{"formula": "La2NbAsO8", "sg": "I-4m2", "case": "(100) in-plane biaxial strain of +2%", "xc": "r2SCAN meta-GGA", "calculated energy gap [eV]": 4.75}
{"formula": "MgCoNi2C", "sg": "P4/mmm", "xc": "PBEsol+DMFT", "calculated energy gap [eV]": 0.00}
{"formula": "TiWTaC3", "sg": "Imm2", "xc": "mBEEF", "density of states within about 0.2 eV of the Fermi energy [states/eV per atom]": 0.332}
{"formula": "KNaAl2Si2", "sg": "P4mm", "xc": "LAK", "remark": "doubtful: it includes the strain energy of another functional's geometry", "E_form [eV per atom]": -0.10}
{"formula": "SnHg3ZnS5", "sg": "R3m", "xc": "r2SCAN meta-GGA", "hole eff. mass (directional harmonic avg.) [m₀]": 0.228}
{"formula": "ScSeCl", "sg": "Pmmn", "xc": "DFT-LDA", "average volume per atom [Å^3/atom]": 23.0}
{"formula": "MoP", "sg": "P-6m2", "case": "+1% biaxial strain in the (0001) plane", "xc": "DFT (PBEsol)", "density of states within about 0.2 eV of the Fermi energy [states/eV per atom]": 0.413, "Fermi-surface average of v_F [10⁵ m/s]": 5.955, "direction-averaged Drude plasma frequency [eV]": 5.439, "bare in-plane plasma frequency ω_p,ab [eV]": 5.181, "intraband plasma energy for polarisation parallel to the c axis [eV]": 5.921, "ρ_0λ averaged over transport directions [10⁻¹⁶ Ω m²]": 11.10}
{"formula": "ZrTiAs2O", "sg": "C2/m", "xc": "r2SCAN meta-GGA", "remark": "without LO-TO splitting", "maximum zone-center phonon frequency (no LO-TO splitting) [1/cm]": 589}
{"formula": "Ir4GeSi", "sg": "P4/mmm", "xc": "HSE06 hybrid DFT", "remark": "without LO-TO splitting", "maximum zone-center phonon frequency (no LO-TO splitting) [1/cm]": 397}
{"formula": "Be4Zn2S3Se3", "sg": "P3m1", "xc": "HISS", "average electron effective mass [m₀]": 0.43}
{"formula": "CrFePt2Pd2Cu2", "sg": "C222", "xc": "r2SCAN meta-GGA", "remark": "not the ground state", "Cr–neighbour distance averaged over the 12 closest atoms [Å]": 2.698}
{"formula": "GdPdZn2Al", "sg": "Imm2", "xc": "BEEF-vdW", "average volume per atom [Å^3/atom]": 19.3}